{"formula": "clean β-Mo₂N-type tetragonal W₂N(001)", "case": "reaction Ru(EtCp)2 → C14H17Ru* + H* (by C-H scission, on the surface's metal atoms; Ru(EtCp)2 = bis(ethylcyclopentadienyl)ruthenium), cell footprint 1.46 nm²", "xc": "rev-vdW-DF2//r²SCAN+rVV10", "remark": "r2SCAN+rVV10 missed its lab check on barriers; crowded by its periodic images; its electronic state is in doubt; the slab has a lower form", "transition-state energy (relative to the separated reactants) [eV]": -3.41}
{"formula": "non-crystalline Si₃N₄ with 4.3 surface NH₂ and 4.3 surface NH per square nanometer", "case": "reaction N-H* + Cu(hfac)2 → N-Cu(hfac)* + Hhfac (Cu(hfac)2 = bis(hexafluoroacetylacetonato)copper), cell footprint 2.33 nm²", "xc": "HSE06-D3(BJ)//r²SCAN+rVV10", "remark": "r2SCAN+rVV10 missed its lab check on barriers; an unconfirmed saddle; its edge-sharing tetrahedra may be unusually reactive; one patch of a glass that a learned potential made; the saddle may be that of another motion; the slab has a lower form", "transition-state energy (relative to the separated reactants) [eV]": -0.16}
{"formula": "amorphous Si2N2O with 1.7 NH2, 3.4 OH and 3.4 NH per nm²", "case": "reaction O-[C3H9Si]* + Ru(EtCp)2 → O-Ru(EtCp)* + [C3H9Si]EtCp (Ru(EtCp)2 = bis(ethylcyclopentadienyl)ruthenium) at a full inhibitor layer of (dimethylamino)trimethylsilane (bound by SiMe3(NMe2) + H* → SiC3H9* + C2H7N; 2.5 per nm²), 1.18 nm² cell", "xc": "r²SCAN+rVV10", "remark": "not checked against measurements; from a constrained structure, not a true saddle; its edge-sharing tetrahedra may be unusually reactive; one patch of a glass that a learned potential made; the slab has a lower form", "transition-state energy (relative to the separated reactants) [eV]": 4.76, "activation barrier (from the adsorbed state) [eV]": 5.44}
{"formula": "amorphous Al₂O₃ with 7.2×10¹⁴ OH/cm²", "case": "reaction O-[C3H9Si]* + InMe3 → O-InMe2* + [C3H9Si]Me (InMe3 = trimethylindium) at a full inhibitor layer of (dimethylamino)trimethylsilane (bound by SiMe3(NMe2) + H* → SiC3H9* + C2H7N; 2.7 per nm²), cell footprint 1.11 nm²", "xc": "optB88-vdW//r²SCAN+rVV10", "remark": "not checked against measurements; one patch of a glass that a learned potential made; the slab has a lower form", "transition-state energy (relative to the separated reactants) [eV]": 1.15, "activation barrier (from the adsorbed state) [eV]": 1.98, "reaction energy (from the separated reactants to the adsorbed products) [eV]": -0.29, "reaction energy (from the separated reactants to the separated products) [eV]": 0.48}
{"formula": "amorphous SiO₂ with 4.1×10¹⁴ OH/cm²", "case": "reaction RuCpEt(CO)2 → Ru(C5H5)Et(CO)* + CO (RuCpEt(CO)2 = dicarbonyl(cyclopentadienyl)(ethyl)ruthenium) at a full inhibitor layer of acetic acid (bound by AcOH + OH* → C2H3O2* + H2O; 3.4 per nm²), cell footprint 1.45 nm²", "xc": "HSE06-D3(BJ)//r²SCAN+rVV10", "remark": "not checked against measurements; an unconfirmed saddle; one patch of a glass that a learned potential made; the slab has a lower form", "transition-state energy (relative to the separated reactants) [eV]": 1.61, "activation barrier (from the adsorbed state) [eV]": 2.36, "shift of the transition-state energy by the inhibitor (inhibited less uninhibited surface, each at its best site) [eV]": 0.31}
{"formula": "pristine Cu(111)", "case": "reaction AlEt3 → C6H14Al* + H* (by C-H scission; AlEt3 = triethylaluminium) at a full inhibitor layer of aniline (bound by aniline → C6H6N* + ½ H2; 5.4 per nm²), less one molecule per cell,, cell footprint 1.48 nm²", "xc": "optB88-vdW//r²SCAN+rVV10", "remark": "not checked against measurements", "transition-state energy (relative to the separated reactants) [eV]": 0.45, "activation barrier (from the adsorbed state) [eV]": 1.34, "shift of the transition-state energy by the inhibitor (inhibited less uninhibited surface, each at its best site) [eV]": 0.62, "reaction energy (from the separated reactants to the adsorbed products) [eV]": 0.27}
{"formula": "pristine Ru(0001)", "case": "reaction [C12H28NSi]* + Ru(EtCp)2 → EtCp* + [C12H28NSi]Ru(EtCp)* (Ru(EtCp)2 = bis(ethylcyclopentadienyl)ruthenium) at a full inhibitor layer of (dimethylamino)dimethyl(octyl)silane (bound by SiMe2(nOct)(NMe2) → SiC12H28N* + ½ H2; 1.9 per nm²), less one molecule per cell,, cell footprint 1.57 nm²", "xc": "r²SCAN+rVV10", "remark": "not checked against measurements; a structure isn't fully relaxed; from a constrained structure, not a true saddle; the reference layer relaxed to a lower form", "transition-state energy (relative to the separated reactants) [eV]": 3.10, "activation barrier (from the adsorbed state) [eV]": 4.35}
{"formula": "bare TiC(100)", "case": "reaction Hf(NMe2)4 → C8H23HfN4* + H* (by C-H scission; Hf(NMe2)4 = tetrakis(dimethylamido)hafnium) at a full inhibitor layer of butanethiol (bound by BuSH → C4H9S* + H*; 2.5 per nm²), 1.21 nm² cell", "xc": "optB88-vdW//r²SCAN+rVV10", "remark": "not checked against measurements; an unconfirmed saddle", "transition-state energy (relative to the separated reactants) [eV]": -0.06, "activation barrier (from the adsorbed state) [eV]": 1.14, "shift of the transition-state energy by the inhibitor (inhibited less uninhibited surface, each at its best site) [eV]": 1.31}